First-principles data

r²SCAN+rVV10 run on marcasite-type FeSe2 (space group Pnnm) finished: net magnetization = 0.0 Bohr magnetons per atom
DFT-r2SCAN run on Ta3W2Au2 (space group I4/mmm) finished: net magnetization = 0.0 Bohr magnetons per atom
DFT-r2SCAN run on Th5Be4Ga2Si5 (space group P-6m2) finished: net magnetization = 0.0 Bohr magnetons per atom
r²SCAN+rVV10 run on orthorhombic Ba2Ge2BN (space group Ama2, orthorhombic) finished: net magnetization = 0.0 Bohr magnetons per atom
r²SCAN+rVV10 run on tetragonal K8Hg2In5VTe16 (space group P-42m, tetragonal) finished: net magnetization = 0.0 Bohr magnetons per atom
r²SCAN+rVV10 run on trigonal ZnGeTe2 (space group P3m1, trigonal) finished: net magnetization = 0.0 Bohr magnetons per atom
r²SCANh run on monoclinic Ta7V7MoPoO40 (space group Cm, monoclinic) finished: net magnetization = 0.0 Bohr magnetons per atom
r²SCAN+D3 run on hexagonal Ba3Ir (space group P63/mcm, hexagonal) (remark: the magnetic order is undecided) finished: net magnetization = 0.1 Bohr magnetons per atom
DFT (LDA) run on ZrNi4Ge2 (space group P42/mnm) finished: net magnetization = 0.0 Bohr magnetons per atom
r²SCANh run on triclinic PbMg15Sb8N24 (space group P1, triclinic) finished: net magnetization = 0.0 Bohr magnetons per atom
r²SCAN+rVV10 run on trigonal Mg3Be4Te7 (space group P3m1, trigonal) finished: net magnetization = 0.0 Bohr magnetons per atom
DFT-r2SCAN run on Sc5O2N3 (space group R-3m) finished: net magnetization = 0.0 Bohr magnetons per atom
r²SCAN+U run on Ni16Si7PoO32 (space group Cm) (remark: the magnetic order is undecided) finished: net magnetization = 0.0 Bohr magnetons per atom
r²SCAN+rVV10 run on Li2Hg3Cd6SnTe4Se8 (space group P222) finished: net magnetization = 0.0 Bohr magnetons per atom
DFT-HSE06 run on monoclinic Li4ZnTeO6 (space group C2, monoclinic) finished: net magnetization = 0.0 Bohr magnetons per atom
DFT-r2SCAN run on trigonal Si2O(BO3)2 (space group P321, trigonal) finished: net magnetization = 0.0 Bohr magnetons per atom
DFT-r2SCAN run on Heusler ScCu2In (space group Fm-3m) finished: net magnetization = 0.0 Bohr magnetons per atom
DFT-r2SCAN run on rhombohedral RbNaPbTiO4 (space group R3, rhombohedral) finished: net magnetization = 0.0 Bohr magnetons per atom
DFT-r2SCAN run on Ti4TaNbO13 (space group P2/m) finished: net magnetization = 0.0 Bohr magnetons per atom
DFT-r2SCAN run on orthorhombic YTeCl (space group Pnma, orthorhombic) finished: net magnetization = 0.0 Bohr magnetons per atom
DFT (LDA) run on La5Sc (space group Cmcm) finished: net magnetization = 0.0 Bohr magnetons per atom
DFT-r2SCAN run on hexagonal Ti4AlO2 (space group P63/mmc, hexagonal) finished: net magnetization = 0.0 Bohr magnetons per atom
DFT-r2SCAN run on monoclinic HgGa2O4 (space group C2/m, monoclinic) finished: net magnetization = 0.0 Bohr magnetons per atom
DFT-r2SCAN run on hexagonal WC finished: net magnetization = 0.0 Bohr magnetons per atom